First-principles data

With HISS, we obtain for Zn substituting for Na in NaLaTl2I6 (R3) (1 in 4) a theoretical largest energy gap near the Fermi level of 1.722 eV, a theoretical electronic gap between occupied and empty levels of 1.379 eV, a net spin magnetic moment per cell of 1 Bohr magnetons and a highest spin moment of any atom of 0.318 Bohr magnetons.
Calculations on the (0001) face of Pd₃Cu (P6₃/mmc) (8.9 Å thick layer) with PBEsol+SOC yield a work function of 5.22 eV.
Calculations on As_{Ge} (4-fold site) in YPt₂Ge₂ (Cmme) (1 out of 12) with PBEsol yield a DOS within ~0.4 eV of E_F of 0.508 states/eV per atom.
With PBEsol, we obtain for Zn substituting for Al (next to 3 Al, 1 Hf and 12 Mn) in HfMn8Al3 (P3m1) (1 in 9) a substitution energy E_sub of 1.05 eV.
Calculations on Sr substituting for Ba in BaRh2Zn2 (I4/mmm) (1 in 5) with MACE-MPA-0 (machine-learned potential) yield a substitution energy E_sub of -0.28 eV.
Calculations on ZrPd₅In₄ (P4/mmm) with r²SCAN yield a formation energy per atom of -0.59 eV atom⁻¹.
Calculations on Hf₆AuAs₂ (P6̄2m) with PBEsol yield a formation energy per atom of -0.65 eV atom⁻¹.
With r2SCAN+SOC, we obtain for the (112̄0) face of Ti₂PtCuAl₂ (P6̄m2) (4.3 Å thick layer) a DOS within ~0.2 eV of E_F of 1.280 states/eV per atom.